Computed values

BaAlGaB<sub>2</sub>O<sub>7</sub> (R3) | HSE06+BSE | lowest direct exciton binding energy 1.353 eV | first bright exciton energy E<sub>X</sub> 4.805 eV | index of refraction n at a wavelength of 589 nm accounting for electron-hole attraction 1.669
Sr<sub>3</sub>Ti<sub>2</sub>ZrO<sub>9</sub> (P-3m1) | r2SCAN+rVV10 | average electron effective mass 0.63 m₀
In<sub>2</sub>AlNSb<sub>2</sub> (P3m1), at 2 GPa | r2SCAN | product of resistivity and electron mean free path along the c direction 85.06 10⁻¹⁶ Ω m²
NbZrTi<sub>2</sub>N<sub>4</sub> (Pmm2) | r2SCAN | room-temperature resistivity 34 μΩ·cm